DFT results

* Ca₂MgNi₉ [R-3m]: r²SCAN mean Bader atomic volume of calcium 12.2 Å^3, mean Bader atomic volume of magnesium 6.2 Å^3, mean Bader atomic volume of nickel 14.9 Å^3
* ScPtCu₄ [F-43m]: r²SCAN mean Bader atomic volume of scandium 10.1 Å^3, mean Bader atomic volume of platinum 21.3 Å^3, mean Bader atomic volume of copper 12.1 Å^3
* HfTaCN [R3m]: r²SCAN mean Bader atomic volume of hafnium 10.8 Å^3, mean Bader atomic volume of tantalum 11.1 Å^3, mean Bader atomic volume of carbon 12.0 Å^3, mean Bader atomic volume of nitrogen 11.8 Å^3
* Fe₂TaTe₃ [P2₁/m]: r²SCAN+rVV10 mean Bader atomic volume of iron 13.0 Å^3, mean Bader atomic volume of tantalum 15.4 Å^3, mean Bader atomic volume of tellurium 33.9 Å^3
* SrPd₄In₂ [I4/mcm]: r²SCAN mean Bader atomic volume of strontium 19.7 Å^3, mean Bader atomic volume of palladium 20.5 Å^3, mean Bader atomic volume of indium 20.0 Å^3
* La₂Rh₄PtB₄ [Fmmm]: r²SCAN mean Bader atomic volume of lanthanum 19.9 Å^3, mean Bader atomic volume of rhodium 16.2 Å^3, mean Bader atomic volume of platinum 20.1 Å^3, mean Bader atomic volume of boron 8.7 Å^3
* Ta₂Nb₃ [Fmmm]: r²SCAN mean Bader atomic volume of tantalum 18.3 Å^3, mean Bader atomic volume of niobium 17.9 Å^3
* HfZrPdCu [Amm2]: r²SCAN mean Bader atomic volume of hafnium 15.3 Å^3, mean Bader atomic volume of zirconium 15.3 Å^3, mean Bader atomic volume of palladium 22.7 Å^3, mean Bader atomic volume of copper 18.9 Å^3
* CaLaPtCu [F-43m]: r²SCAN mean Bader atomic volume of calcium 13.7 Å^3, mean Bader atomic volume of lanthanum 22.1 Å^3, mean Bader atomic volume of platinum 32.1 Å^3, mean Bader atomic volume of copper 23.3 Å^3
* CsCuO [Cmcm]: r²SCAN+rVV10 mean Bader atomic volume of cesium 38.5 Å^3, mean Bader atomic volume of copper 20.9 Å^3, mean Bader atomic volume of oxygen 15.7 Å^3
* MgRhAsO₆ [P-31c]: r²SCAN mean Bader atomic volume of magnesium 4.9 Å^3, mean Bader atomic volume of rhodium 10.3 Å^3, mean Bader atomic volume of arsenic 5.8 Å^3, mean Bader atomic volume of oxygen 12.1 Å^3
* Rb₃Sc₂TiTe₆ [C2/m]: r²SCAN+rVV10 mean Bader atomic volume of rubidium 29.0 Å^3, mean Bader atomic volume of scandium 12.0 Å^3, mean Bader atomic volume of titanium 12.5 Å^3, mean Bader atomic volume of tellurium 45.4 Å^3
* Ba₂Ga₅Al₃ [Ibam]: r²SCAN mean Bader atomic volume of barium 26.2 Å^3, mean Bader atomic volume of gallium 25.4 Å^3, mean Bader atomic volume of aluminum 15.8 Å^3
* Nb8Sn2Ge [C2/m]: r²SCAN mean Bader atomic volume of niobium 17.3 Å^3, mean Bader atomic volume of tin 22.0 Å^3, mean Bader atomic volume of germanium 19.5 Å^3
* α-Ti(HPO₄)₂·H₂O: r²SCAN+rVV10 mean Bader atomic volume of titanium 6.7 Å^3, mean Bader atomic volume of hydrogen 1.7 Å^3, mean Bader atomic volume of phosphorus 2.8 Å^3, mean Bader atomic volume of oxygen 15.3 Å^3
* RuRhZnGe [F-43m]: r²SCAN mean Bader atomic volume of ruthenium 15.6 Å^3, mean Bader atomic volume of rhodium 15.5 Å^3, mean Bader atomic volume of zinc 9.9 Å^3, mean Bader atomic volume of germanium 12.2 Å^3
* Ra₃Tc₂O₈ [R-3m]: r²SCAN mean Bader atomic volume of radium 26.8 Å^3, mean Bader atomic volume of technetium 12.7 Å^3, mean Bader atomic volume of oxygen 15.9 Å^3
* ScPtCu [Cmcm]: r²SCAN mean Bader atomic volume of scandium 9.9 Å^3, mean Bader atomic volume of platinum 24.4 Å^3, mean Bader atomic volume of copper 14.7 Å^3
* BaPtAs₂ [Cm]: r²SCAN+rVV10 mean Bader atomic volume of barium 27.4 Å^3, mean Bader atomic volume of platinum 25.6 Å^3, mean Bader atomic volume of arsenic 25.3 Å^3
* Tl₄PuO₅ [I4/m]: r²SCAN+U mean Bader atomic volume of thallium 27.3 Å^3, mean Bader atomic volume of plutonium 13.7 Å^3, mean Bader atomic volume of oxygen 13.9 Å^3
* Ca2La5Si2 [Cmce]: r²SCAN mean Bader atomic volume of calcium 36.0 Å^3, mean Bader atomic volume of lanthanum 38.2 Å^3, mean Bader atomic volume of silicon 28.8 Å^3
* Sr₄Pt₂Ga₃ [C2/m]: r²SCAN mean Bader atomic volume of strontium 23.7 Å^3, mean Bader atomic volume of platinum 30.5 Å^3, mean Bader atomic volume of gallium 29.4 Å^3
* CrFe₃B₂ [Fmm2]: r²SCAN mean Bader atomic volume of chromium 9.1 Å^3, mean Bader atomic volume of iron 9.9 Å^3, mean Bader atomic volume of boron 8.1 Å^3
* Fe₃Co [P2/m]: r²SCAN mean Bader atomic volume of iron 11.4 Å^3, mean Bader atomic volume of cobalt 11.8 Å^3